Simulation summary

AlIn2SbAs2 in Imm2 by PBEsol+D3(BJ) => volume 28.0 Å³ per atom
Zn5Mg3O8 in Pm, +1% strain applied along the [001] axis by LDA => longest distance from O to its first shell of neighbours 1.973 Å, mean transverse strain -0.362 %